With r2SCAN, we obtain for Hg on Ga's site in wurtzite GaN (space group P63mc) a Bader charge of the Hg atom (defect charge 0) of 0.72 e and a Bader charge of the Hg atom (defect charge -1) of 0.65 e.
Calculations on a cluster of 3 Mo atoms on the bare monoclinic HfO2(-111) surface (energetically preferred flat adsorption geometry) with r2SCAN+rVV10 (remark: the flat form isn't level) yield a shortest Mo-Mo distance within the cluster of 2.16 Å, a shortest distance to a surface O atom of 2.09 Å, a net Bader charge on the cluster of 0.62 e, a net Hirshfeld spin moment on the cluster of 0.0 μB and an adhesion energy against the free cluster frozen in this shape (positive if bound) of 5.20 eV.
Calculations on the product complex of the gas-phase reaction CoCp(CO)2 + C6H5OH → Co(OC6H5)(CO)2 + CpH (singlet; second reactant: a molecular model of a phenolic hydroxyl; surface modeled: an oxidised carbon mask, or a resist) with ωB97X-D3(BJ) yield a Co-C distance (bond that the reaction breaks) of 2.03 Å, a Co-C Mayer bond order (bond that the reaction breaks) of 2.54, a H-O distance (bond that the reaction breaks) of 2.30 Å, a H-O Mayer bond order (bond that the reaction breaks) of 0.02, a Co-O distance (bond that the reaction forms) of 1.97 Å and a Co-O Mayer bond order (bond that the reaction forms) of 0.60.
With HISS, we obtain for an O vacancy whose neighbors include 2 N in place of 2 O, near the interface of a-Al2O3 on a-InGaZnO4 (d_int = 2.4 Å (in a-InGaZnO4, from interface #1)) (remark: one site in one model; a nearby site is lower; a lower state of another sort isn't counted; a lower structure may be missing; the defect moves or rebonds away from this site; includes a wider rearrangement of the stack; not checked against measurements) a passivation reaction energy (negative if exothermic) exchanging atoms with N2 molecules and O2 molecules (Fermi level at mid-gap of amorphous InGaZnO4) of 3.74 eV.